Formula	Symmetry	Case	Functional	Remark	Result
step in which adsorbed Rh(CH₂CHCH₂)₂ and adsorbed O react to give adsorbed Rh(CH₂CHCH₂) and adsorbed CH₂CH(CH₂)O on Rh(211)	-	-	RPBE//rev-vdW-DF2	the path may rise further; a much lower path may exist; only an estimate, as no saddle converged	ΔE‡ from the separately adsorbed reactants 2.70 eV
initially bare Cu(111), after adsorbing 13.7 Cl per nm²	-	0.66 nm² cell	r2SCAN+rVV10	a rebuilt layer, which a real surface needn't reach; this method missed its lab check on level shifts	work function 6.08 eV; Φ(modified) − Φ(unmodified) 1.14 eV
indium zinc oxide (amorphous, 1 In per 3 Zn)	-	O atom (bonded to 1 In and 3 Zn; 3.27 Å from the defect) at an O vacancy (charge +2; the missing O was bonded to 3 In and 1 Zn; nearest metals Zn at 1.7 Å, In at 2.6 Å, In at 2.7 Å, In at 2.8 Å and Zn at 3.2 Å)	DFT-r2SCAN	not checked against measurements; a learned potential made the glass; includes a lasting rearrangement of the glass; without the cell's charged background, about 0.2 eV higher per unit of positive charge; with the core hole its sign may differ	O 1s BE shift (initial state only) vs. mean O BE of the defect-free film 0.14 eV; O 1s binding energy shift in the initial-state approximation, relative to the same atom without the defect 0.17 eV
the second intermediate in the aqueous cleavage of the Ti-N bond of Ti(OH)3-NHTi(OH)3 (a cluster model of the oxidised surface of a nitride of Ti) by HF2⁻ with NH4⁺	-	3 further explicit waters, etchant at 1 mol/L, its parts already together, a path on which the metal first binds the new group; at this point: with the bond whole and a new group other than water on the metal	ωB97M-V/SMD//B3LYP-D4	-	Wiberg bond order between the central Ti and the leaving N 0.39; central Ti atomic charge (IAO) 1.54 e; intrinsic atomic orbital (IAO) charge of the departing nitrogen -0.96 e
amorphous In-Ga-Zn oxide (In:Ga:Zn = 1:4:1)	-	O atom (bonded to 3 Ga; 3.13 Å from the defect) at an O vacancy (charge +2; the missing O was bonded to 3 Ga; nearest metals Ga at 2.0 Å, Ga at 2.1 Å, Ga at 2.2 Å, Ga at 2.9 Å and Ga at 3.5 Å)	DFT-r2SCAN	such values missed their lab check; a learned potential made the glass; includes a lasting rearrangement of the glass	¹⁷O C_Q 3.51 MHz; quadrupole asymmetry parameter η 0.23
baddeleyite (zirconia)	-	carbon-on-oxygen substitution paired with a carbon-on-oxygen substitution, charge +4, at a 3-fold site of O, C1 symmetry, local vibrational mode: the highest of 3, shared by the defect's C and C	DFT-r2SCAN	its lab check passed, but had no case like this	harm. freq. 1549 1/cm; harmonic frequency with both ¹²C atoms of the defect replaced by ¹³C 1489 1/cm
amorphous 3:1:1 indium-gallium-zinc oxide	-	O atom (bonded to 3 In and 1 Zn; 3.51 Å from the defect) at interstitial H (charge +1; as a hydroxyl; nearest metals In at 2.4 Å, In at 2.5 Å, In at 2.6 Å, Ga at 3.1 Å and In at 3.1 Å)	DFT-r2SCAN	such values missed their lab check; a learned potential made the glass	¹⁷O C_Q 3.56 MHz; quadrupole asymmetry parameter η 0.39
α-cristobalite SiO₂(101) surface with 4.9 single silanol groups per nm²	-	C atom (in a molecule with no bond to the surface; bonded to 2 H and 2 C; C-C 1.52 Å) of intact adsorbed butanal, coverage = 0.61/nm2	r2SCAN+rVV10	at best metastable, as a reacted form is lower	interatomic distance between bonded C and H atoms 1.09 angstrom; height along the surface normal, measured from the adsorbate-free slab's topmost heavy atom 1.5 angstrom
4H-SiC	P63mc	Au on C's site, 4H polytype, hexagonal (h) C site, charge +3, no free-carrier scattering, 1e20 defects/cm³, averaged over directions	PBEsol (partly with r2SCAN force constants) + T-matrix and Boltzmann transport	the same calculation in r2SCAN missed its lab check on dopants that give free carriers; the defect's scattering is probably a little low; from a small supercell, whose images affect the defect strongly	phonon thermal conductivity at 300 K with defect-induced force-constant changes but no mass difference 192 W m-1 K-1
IGZO	#10	silver-on-gallium substitution, no cation disorder, net spin moment per supercell 1 μB in charge state -1 and 0 μB in charge state -2	DD-r2SCAN	such values missed their lab check	Franck–Condon shift dFC in charge state -1, from the geometry of charge state -2 1.27 eV; electron–phonon coupling strength (Huang–Rhys factor) in charge state -1, from the geometry of charge state -2 34; effective vibrational energy ħΩ of the charge -1 state along the -1/-2 configuration coordinate 33 meV; Franck–Condon shift dFC in charge state -2, from the geometry of charge state -1 1.21 eV; electron–phonon coupling strength (Huang–Rhys factor) in charge state -2, from the geometry of charge state -1 43; effective vibrational energy ħΩ of the charge -2 state along the -1/-2 configuration coordinate 24 meV
F–Si(100)(2×1) with one Si–F bond per dimer atom	-	O atom (bonded to 2 Si of the surface) of reacted N2O (split into N2 (with no bond to the surface) and O (on Si)), coverage = 0.85/nm2	HSE06 ΔSCF on r2SCAN+rVV10 geometries	other products may be lower	O 1s core-level binding energy (CLBE, from the surface's pre-adsorption vacuum level, aligned to one measured peak) 537.86 eV
oxygen vacancy (V_O) in amorphous indium gallium zinc oxide with In:Ga:Zn = 1:3:6	-	154-atom supercell, sample 7	HSE06 + transition-state theory with r2SCAN prefactors	a learned potential made the glass; not checked against measurements	activation energy of the defect diffusion coefficient, charge +2, 100–400 °C 1.86 eV; log10 of the Arrhenius prefactor of the diffusivity in cm²/s for charge +2 between 100 and 400 °C -2.3
amorphous In-Ga-Zn oxide (In:Ga:Zn = 1:3:2)	-	O atom (bonded to 1 In and 2 Ga at 1.85 to 2.21 Å), defect-free, quenched sample 2	HSE06 on r2SCAN geometries	such values missed their lab check; a learned potential made the glass	¹⁷O C_Q 5.62 MHz
wurtzite AlN	P63mc	vacancy of N, charge +2, spin 1/2, about C3v symmetry, nucleus: N with 4 Al at 1.84 to 1.91 Å, 1.84 Å from the atom with the most spin, mean of 3 alike	r2SCAN on HSE06 geometries	-	¹⁴N quadrupole coupling constant e²qQ/h 0.48 MHz; spin-up minus spin-down electron count in the atom's Voronoi cell 0.033 electrons
gas-phase dissociation n-C3F7I⁺ → CF2ICF2⁺ + CF3	-	parent molecule: heptafluoro-1-iodopropane	ωB97M-V//ωB97X-D3(BJ)	not checked against measurements	energy change on dissociation at 0 K 2.34 eV
surface decomposition of SiHCl₃* to SiCl₃* + H* on the Si termination of Mo₃Si(110)	-	-	RPBE//rev-vdW-DF2	not checked against measurements	ΔE_rxn (species adsorbed separately) -0.56 eV
isolated GaN(110) slab of 16 cation planes built from the B1 (Fm-3m) phase	-	clean surface	r2SCAN+rVV10	not checked against measurements	diagonal component of the surface stress tensor along the 2.98 Å cell edge (tension positive) -20.66 N/m; surface stress perpendicular to the 2.98 Å cell edge (tensile positive) -11.88 N/m; magnitude of the surface stress fxy (x along the 2.98 Å cell edge) 2.23 N/m
pair of neutral Be and Pb atoms in vacuum	-	lowest-lying state found, central collision (b = 0), energy in the centre-of-mass frame	scalar-relativistic Hartree-Fock	not checked against measurements; lacks spin-orbit coupling, which matters here	minimum approach distance at an energy of 1 eV 1.920 angstrom; minimum approach distance at an energy of 3 eV 1.736 angstrom; minimum approach distance at an energy of 10 eV 1.454 angstrom; minimum approach distance at an energy of 30 eV 1.151 angstrom; minimum approach distance at an energy of 100 eV 0.854 angstrom
the reaction CCHCHC* → 2 CHC* on Ru(10-11)	-	-	harmonic transition-state theory on RPBE//rev-vdW-DF2	-	log10 of the forward rate constant in s⁻¹ at 200 °C -1.7; log10 of the forward rate constant in s⁻¹ at 300 °C 1.0; log10 of the forward rate constant in s⁻¹ at 400 °C 2.9; log10(k_rev/s⁻¹) at 300 °C, per site at unit coverages 1.1
bare anatase TiO2(101)	-	ligand transfer O* + SF4 → O-SF3* + F*, which hands F to a top Ti atom (originally bonded to 5 O), 1.55 nm² cell	r2SCAN+rVV10	a ligand has nearly transferred in the adsorbed state	ZPVE correction to the adsorption energy before reaction 0.01 eV
bilayer of a-Al₂O₃ on top of a-InGa₃Zn₂O₈	-	Zn atom (bonded to 4 O at 1.91 to 2.12 Å; 4.7 Å into the amorphous InGa3Zn2O8 from the interface) in a stack	DFT-HSE06	one small model of the interface	ground-state IAO charge of Zn 1.53 e
Mo	Im-3m	free-standing 1.1 nm thick (100) film, 7 atomic layers, with 10.1 F atoms/nm² adsorbed in an ordered layer on the top face, 300 K, current along [011]	RPBE on rescaled r2SCAN geometries	not checked against measurements; for the clean film: functionals differ widely on its moments	ballistic conductance normalised by that of the bare film for the same transport direction 0.790
m-hafnium oxide	-	nitrogen-on-oxygen substitution paired with a nitrogen-on-oxygen substitution, charge +2, spin 1, on the O site with 3 Hf at a mean 2.08 Å and the O site with 3 Hf at a mean 2.08 Å, about C1 symmetry, nucleus: O with 4 Hf at 2.15 to 2.25 Å, 2.84 Å from the atom with the most spin	DD-PBE0 on HSE06 geometries	the sign means little, as η is near 1	electric quadrupole interaction constant eQV_zz/h of O-17 -0.72 MHz
CH₂CH* dissociation to CH₂* + CH* on RuAl(100)-Al	-	-	harmonic transition-state theory on RPBE//rev-vdW-DF2	-	log10 of the forward rate constant in s⁻¹ at 200 °C -11.0; log10 of the forward rate constant in s⁻¹ at 300 °C -7.0; log10 of the forward rate constant in s⁻¹ at 400 °C -4.2; log10(k_rev/s⁻¹) at 300 °C, per site at unit coverages 0.4